DFT results

We ran optB88-vdW on RuPdAs (F-43m) and found that its DOS near EF (about ±0.2 eV) is 0.516 states/eV per atom and its average Fermi velocity is 5.692 10⁵ m/s.

We ran HSE06+D3(BJ) on ordered InSe0.25S0.75 (Cm, #8) (remark: without LO-TO splitting) and found that its highest phonon wavenumber at q = 0 (without LO–TO splitting) is 322 cm⁻¹.